{"formula": "K2PaNpSe4", "sg": "P2/m", "xc": "r2SCAN+rVV10", "density of states at the Fermi energy including spin-orbit interaction [per eV per atom]": 0.45}